Calculations on an Al vacancy defect in α-aluminum(III) oxide (space group R3̄c, rhombohedral) (charge -2, spin 1/2, about C1 symmetry, nucleus: Al with 6 O at 1.84 to 1.99 Å, 1.99 Å from the atom with the most spin) with PBEsol on HSE06 geometries yield an aluminum-27 nuclear quadrupole coupling eQV_zz/h of 3.32 MHz and a spin density integrated over the atom's Voronoi cell of -0.004 electrons.
With HSE06, we obtain for an Al antisite on the N site in AlN (aluminium nitride) (charge +1, spin 3/2, about C3v symmetry, nucleus: Al with 4 N at 1.87 to 1.90 Å, 4.91 Å from the atom with the most spin, mean of 6 alike) (remark: the sign means little, as η is near 1) an aluminum-27 nuclear quadrupole coupling eQV_zz/h of -2.61 MHz and a η of 0.93.